Simulation summary

With rev-vdW-DF2, we obtain for the reaction Mo(C6H6)(CO)3* → Mo(cyclo[CCHCHCHCHCH])(CO)3* + H* on Mo(110) precovered with 11.4 O per nm² (1.75 nm² cell) (remark: this method missed its lab check on clean surfaces' barriers; the layer has a lower arrangement that the search missed; the layer rearranges into a higher form than its reference, and a lower one may exist) a reverse reaction barrier with respect to separately adsorbed products of 1.09 eV and an ETS relative to the gas-phase reactant of -0.11 eV.
With r2SCAN+rVV10//rev-vdW-DF2, we obtain for the reaction CHC* → CH* + C* on Al/Sc-terminated Al3Sc(111) precovered with 13.8 N per nm² (1.16 nm² cell) (remark: the same calculation in rev-vdW-DF2 missed its lab check on clean surfaces' barriers; the surface itself rearranges; the layer rearranges into a higher form than its reference, and a lower one may exist; an adsorbed state may be short-lived; an adsorbed atom has sunk below the surface; the layer has a lower arrangement that the search missed; the barrier may be too high, as the path starts above the reactants' lowest state; counts from the reactant's rearranged layer; the top may be too high, as its layer is in a higher form than the reactant's; the layer is metastable) a reverse reaction barrier with respect to separately adsorbed products of 2.24 eV.
With optB88-vdW//rev-vdW-DF2, we obtain for dissociation of adsorbed H2 into 2 adsorbed H atoms on Rh(211) at a H precoverage of 15.0 nm⁻² (1.07 nm² cell) (remark: the same calculation in rev-vdW-DF2 missed its lab check on clean surfaces' barriers; getting through the layer probably has a higher barrier) a reverse reaction barrier with respect to separately adsorbed products of 0.66 eV and an ETS relative to the gas-phase reactant of 0.08 eV.
Calculations on O2(ads) → 2 O(ads) on acac-covered Ir(111) (3.1 ligands nm⁻²) (1.61 nm² cell, acac: acetylacetonate) with rev-vdW-DF2 (remark: this method missed its lab check on clean surfaces' barriers; the layer rearranges into a lower form than its reference; the layer has a lower arrangement that the search missed; the barrier may be far too high, as the path may not begin at the reactant's lowest pose; counts from the reactant's rearranged layer; the top may be too high, as its layer is in a higher form than the reactant's; the search may have missed a lower arrangement of the layer) yield a reverse reaction barrier with respect to separately adsorbed products of 2.61 eV.
Calculations on the reaction H2* + Cl* → HCl* + H* on Al-terminated θ-CuAl2(001) precovered with 9.6 Cl per nm² (1.46 nm² cell) with rev-vdW-DF2 (remark: this method missed its lab check on clean surfaces' barriers; the surface itself rearranges; the layer has a lower arrangement that the search missed; the barrier may be too high, as the path starts above the reactants' lowest state; may include a further rebuilding of the surface) yield a reverse reaction barrier with respect to separately adsorbed products of 0.87 eV.
Calculations on H loss from SiH2Cl2* to give SiHCl2* and H* on the Si-terminated (111) facet of C54-type TiSi2 already carrying 8.8 Si adatoms per nm² (1.36 nm² cell) with RPBE//rev-vdW-DF2 yield a reverse reaction barrier with respect to separately adsorbed products of 1.55 eV and an ETS relative to the gas-phase reactant of 1.29 eV.
Calculations on the reaction HI* → H* + I* on Al/Ni-terminated NiAl(110) precovered with 10.7 O per nm² (0.94 nm² cell) with RPBE//rev-vdW-DF2 (remark: the surface itself rearranges; the saddle is mainly another motion than the bond's breaking) yield a reverse reaction barrier with respect to separately adsorbed products of 1.15 eV.
Calculations on RuH2(PF3)4* → RuH2(PF3)3* + PF3* on CO/Ru(0001) (CO precoverage = 5.7 nm⁻²) (1.59 nm² cell) with rev-vdW-DF2 (remark: this method missed its lab check on clean surfaces' barriers; further bonds break past the saddle) yield a reverse reaction barrier with respect to separately adsorbed products of 1.79 eV and an ETS relative to the gas-phase reactant of -1.73 eV.
With r2SCAN+rVV10//rev-vdW-DF2, we obtain for the reaction MoCl* → Mo* + Cl* on Si-terminated tetragonal MoSi2(112) precovered with 7.3 Si per nm² (1.24 nm² cell) (remark: the same calculation in rev-vdW-DF2 missed its lab check on clean surfaces' barriers; the surface itself rearranges; the layer rearranges into a lower form than its reference; the saddle has no imaginary mode on a rigid slab; the layer rearranges into a higher form than its reference, and a lower one may exist; the search may have missed a lower arrangement of the layer; the products may have a lower form, or attract) a reverse reaction barrier with respect to separately adsorbed products of 0.30 eV.
With rev-vdW-DF2, we obtain for Cl transfer to the surface (Si2Cl6* → SiCl2SiCl3* + Cl*) on the Si-terminated CoSi2(111) slab with a preadsorbed Co layer of 2.7 atoms nm⁻² (1.12 nm² cell) (remark: this method missed its lab check on clean surfaces' barriers; an adsorbate has partly split; DFT didn't follow the whole path; the saddle is mainly another motion than the bond's breaking) a reverse reaction barrier with respect to separately adsorbed products of 1.72 eV.
With RPBE//rev-vdW-DF2, we obtain for the reaction CH4* → CH3* + H* on Al-terminated RuAl(100) precovered with 5.6 CH3 per nm² (1.07 nm² cell) (remark: the layer rearranges into a higher form than its reference, and a lower one may exist) a reverse reaction barrier with respect to separately adsorbed products of 1.09 eV.
Calculations on SiH4* → SiH3* + H* on Cl-precovered Co/Si-terminated CoSi(100) (8.5 Cl/nm²) (1.17 nm² cell) with RPBE//rev-vdW-DF2 (remark: the surface itself rearranges) yield a reverse reaction barrier with respect to separately adsorbed products of 0.68 eV and an ETS relative to the gas-phase reactant of 1.76 eV.